Simulation summary

Within G0W0@r²SCAN (with r²SCAN's spin-orbit coupling added), stibnite (antimony trisulfide) is found to have a computed least direct gap by G0W0 with spin-orbit coupling of 1.93 eV and a computed excess of the least direct gap over the band gap by G0W0 with spin-orbit coupling of 0.07 eV.